| Compound | Symmetry | System | Method | Remark | Result |
|---|---|---|---|---|---|
| (11-20)-oriented In2Ga2N3As surface | R3m | film thickness 7.1 Å | DFT-PBEsol | - | VBM depth below vacuum 4.99 eV |
| Ba3Pb5O8 | I4mm | - | r2SCAN+D3(BJ) | doubtful | harmonic mean of the directional hole effective masses 1.884 m_e |
| AgCuZnSiTe4 | I-4 | Ga substituting for Si, 1 in 4 | hybrid DFT (HSE06) | doubtful: it includes the strain energy of another functional's geometry | substitutional energy -0.47 eV |
| (11-20)-oriented PdAu3Sn6 surface | P3m1 | film thickness 6.8 Å | PET-OMat-S (machine-learned potential) | - | surface energy per unit area 0.48 J m⁻² |
| HgZnSeTe | Pmn21 | (100) surface, 8.5 Å film | DFT-PBEsol | - | calculated E_g 1.10 eV |
| LiNbO3-type MgTiO3 | - | W dopant on a Mg site (W_{Mg}), 1 out of 8 | DFT-PBEsol | doubtful: the result may have an error that comes from the set-up or the analysis | maximum local spin moment 0.734 Bohr magnetons |
| TeSO4 | Cc | neutral Li in an interstitial position (Li_{i}), 24-atom simulation cell, with respect to the elemental phases | DFT (r2SCAN) | - | defect formation energy -1.04 eV |
| CaAuAs | P63mc | - | hybrid DFT (HSE06) | doubtful: the k-points may have missed a band edge, or a crossing of bands | calculated E_g 0.17 eV |
| Ba2SrPb2Nb4O15 | P3m1 | - | hybrid DFT (HSE06) | - | ρ_calc 6.970 g/cm^3; ⟨d_NN⟩ 2.055 Å; lattice constant a 5.725 Å; lattice parameter c 11.65 Å; avg. distance from Ba to its 12 NNs 2.892 Å; avg. distance from Sr to its 12 NNs 2.813 Å |
| La2Pd3AuP4 | P-4m2 | neutral P-on-Pd antisite defect (P_{Pd}) (4-fold site), 40-atom host supercell | hybrid DFT (HSE06) | - | average DOS within approximately ±0.4 eV of the Fermi level 0.286 states/eV per atom |
| Hf3GaN | Cmcm | neutral interstitial Hf (Hf_{i}), 30-atom simulation cell, with respect to the elemental phases | hybrid DFT (HSE06) | doubtful: it includes the strain energy of another functional's geometry | defect formation energy 7.04 eV |
| (110)-oriented TaW5 surface | C2/m | film thickness 6.0 Å | DFT-PBEsol | - | average DOS within approximately ±0.2 eV of the Fermi level 0.885 states/eV per atom |
| In8Te3Se4S | P3m1 | neutral Se vacancy (site 4 of 4), 48-atom cell, from the pure elements | HSE06+D3(BJ) | doubtful: it includes the strain energy of another functional's geometry | defect formation energy 3.13 eV |
| (010)-oriented Ba2SbSnP surface | P21/m | film thickness 6.9 Å | HSEsol | - | EA 2.49 eV |
| Hf2TiInN | P4/mmm | W dopant on a Ti site (W_{Ti}), 1 out of 6 | SOGGA | - | substitutional energy 1.67 eV |
| ordered Sn0.125Ge0.625Si0.25 | Pm | neutral Si-on-Sn antisite defect (Si_{Sn}), 32-atom simulation cell, with respect to the elemental phases | DFT (LDA) | doubtful: it includes the strain energy of another functional's geometry | defect formation energy -0.26 eV |